Calculated properties

| compound | space group | theory | energy separation between the two highest valence bands [eV] |
|---|---|---|---|
| Rb2PbU3O12 | R-3m, #166 | r²SCAN | 0.04 |
| Tl2U3O8(TeO3)2 | P-1, #2 | r²SCAN | 0.17 |
| LaPdSb | F-43m, #216 | r2SCAN+rVV10 | 0.00 |
| Sr5(AsO4)3Cl | P63/m, #176 | r²SCAN | 0.00 |
| RbBeInBr4 | P21/m, #11 | r2SCAN+rVV10 | 0.00 |
| Mg3GaAs3 | Pnma, #62 | r²SCAN | 0.00 |
| Zr2Ir2SbAs | Pm, #6 | r²SCAN | 0.00 |
| Sr2SiS4 | P21/m, #11 | r²SCAN | 0.09 |
| Ca2MgBi2 | Ibam, #72 | r2SCAN+rVV10 | 0.01 |
| Ta2Rh2InSb | I-42d, #122 | r²SCAN | 0.00 |
| C5H12N8O8 | I-4, #82 | r2SCAN+rVV10 | 0.00 |
| Rb2PdBr3F | Amm2, #38 | r2SCAN+rVV10 | 0.15 |
| PrSF | P4/nmm, #129 | r²SCAN | 0.00 |
| C24H30Cl2N2O6 | P-1, #2 | r2SCAN+rVV10 | 0.02 |
| Ba2HgS5 | Pnma, #62 | r2SCAN+rVV10 | 0.00 |
| SeS2 | C2, #5 | r2SCAN+rVV10 | 0.95 |
| KV2O4(IO3)3 | Ima2, #46 | r²SCAN | 0.00 |
| FrRbSb3 | Fmmm, #69 | r2SCAN+rVV10 | 0.76 |
| ordered RaSe0.5S0.5 | R-3m, #166 | r2SCAN+rVV10 | 0.00 |
| Cs4TlBr5 | I4, #79 | r2SCAN+rVV10 | 0.63 |
| KBa2BiO5 | Immm | r²SCAN | 0.03 |
| K3NaSn3Se8 | P4/nbm | r2SCAN+rVV10 | 0.00 |
| BiIn2GaS6 | C2/c, #15 | r2SCAN+rVV10 | 0.00 |
| AgAl5Te8 | P-42m | r2SCAN+rVV10 | 0.00 |
| Ba2Be2HfO6 | R-3m, #166 | r²SCAN | 0.26 |
| K2LaBiO4 | P2/m | r²SCAN | 1.09 |
| MgHg2Cd2Te5 | I-4m2, #119 | r2SCAN+rVV10 | 0.00 |
| Ag2ZnGeTe4 | I-4, #82 | r2SCAN+rVV10 | 0.08 |
| C6H8N2 | P21/c, #14 | r2SCAN+rVV10 | 0.24 |
| SrMgSn2Se4 | P2/m, #10 | r2SCAN+rVV10 | 1.12 |
| Ag2TaNbO6 | P21212, #18 | r²SCAN | 0.00 |
| Er5C2Br9 | P21/c, #14 | r2SCAN+rVV10 | 0.00 |